DFT results

With r2SCAN+D3(BJ)-ATM, we obtain for RbAlO2 in I-42d an E_f of -2.82 eV/atom.
With PET-OMat-S (machine-learned potential), we obtain for Co2Ag3Al3 in Cm an E_f of -0.07 eV/atom.
With hybrid DFT (HSE06), we obtain for Mg6In2Ga in P-62m (remark: doubtful: it includes the strain energy of another functional's geometry) an E_f of -0.13 eV/atom.
With rSCAN, we obtain for K2Na2OBr2 in I4/mmm (remark: doubtful: it includes the strain energy of another functional's geometry) an E_f of -1.60 eV/atom.
Calculations on RbKBa4Bi2O10 in C2/m with PBEsol+D3(BJ) (remark: doubtful: it includes the strain energy of another functional's geometry) yield an E_f of -2.07 eV/atom.
Calculations on BaIn2Ga in Amm2 with DFT-PBEsol yield an E_f of -0.39 eV/atom.
Calculations on Mo3CoNi2Si3 in Imm2 with DFT (LDA) (remark: doubtful: it includes the strain energy of another functional's geometry) yield an E_f of 0.02 eV/atom.
Calculations on HgZn2SSe2 in Imm2 with PET-OMat-S (machine-learned potential) yield an E_f of -0.53 eV/atom.
With WC, we obtain for La4Zn4Al3In in Pm (remark: doubtful: it includes the strain energy of another functional's geometry) an E_f of -0.40 eV/atom.
Calculations on GaSBr in Pmn2_1 with PBEsol+D3(BJ) (remark: doubtful: it includes the strain energy of another functional's geometry) yield an E_f of -0.92 eV/atom.
Calculations on V2Cu3Au in Pm with PET-OMat-S (machine-learned potential) yield an E_f of 0.11 eV/atom.
Calculations on WMoC in P-3m1 with DFT (r2SCAN) yield an E_f of -0.05 eV/atom.
Calculations on K2TaBr4I2 in I4/mmm with TM yield an E_f of -1.33 eV/atom.
Calculations on Sc6ZnBi2 in P-62m with hybrid DFT (HSE06) (remark: doubtful: it includes the strain energy of another functional's geometry) yield an E_f of -0.52 eV/atom.
Calculations on Ag7Cu3 in P4mm with optPBE-vdW (remark: doubtful: it includes the strain energy of another functional's geometry) yield an E_f of 0.06 eV/atom.
With hybrid DFT (HSE06), we obtain for La4Cu2O in I4/mmm (remark: doubtful: it includes the strain energy of another functional's geometry) an E_f of -0.89 eV/atom.
Calculations on PdIn3 in Cmcm with SCAN (remark: doubtful: it includes the strain energy of another functional's geometry) yield an E_f of -0.33 eV/atom.
Calculations on CaPdAuAg in I-4m2 with DFT-PBEsol yield an E_f of -0.46 eV/atom.
With DFT (r2SCAN), we obtain for Au4Ag3 in Immm an E_f of -0.07 eV/atom.
Calculations on BaAsF in Cmcm with hybrid DFT (HSE06) (remark: doubtful: it includes the strain energy of another functional's geometry) yield an E_f of -2.47 eV/atom.
Calculations on ScGeTe4 in Cmc2_1 with SOGGA (remark: doubtful: it includes the strain energy of another functional's geometry) yield an E_f of -0.48 eV/atom.
Calculations on Mg5Sb in Cmmm with r2SCAN+D3(BJ) yield an E_f of -0.12 eV/atom.
With PET-OMAD-S (machine-learned potential), we obtain for La2Zn2SiGe in C2/m an E_f of -0.66 eV/atom.
With PET-OMat-S (machine-learned potential), we obtain for AgAlSSe in Cc an E_f of -0.69 eV/atom.
With hybrid DFT (HSE06), we obtain for Au8ZnAl2 in P-1 (remark: doubtful: it includes the strain energy of another functional's geometry) an E_f of -0.24 eV/atom.
With DFT-PBEsol, we obtain for Ta2AuAl in I4/mmm an E_f of -0.26 eV/atom.
Calculations on InAl2NP2 in Imm2 with SevenNet-0 (machine-learned potential) yield an E_f of -0.49 eV/atom.
Calculations on CaLaAlS4 in P2_1/m with hybrid DFT (HSE06) yield an E_f of -1.92 eV/atom.
Calculations on Ta3W3Mo2 in Immm with PET-OMat-S (machine-learned potential) yield an E_f of -0.11 eV/atom.
Calculations on Y2Pt3Cu in P6_3/mmc with DFT-PBEsol yield an E_f of -0.98 eV/atom.
Calculations on Hf3Pt2Ag3 in P-62m with r2SCAN+rVV10 (remark: doubtful: it includes the strain energy of another functional's geometry) yield an E_f of -0.57 eV/atom.
Calculations on NiAs-type IrSn in P6_3/mmc with PET-OMAD-S (machine-learned potential) yield an E_f of -0.22 eV/atom.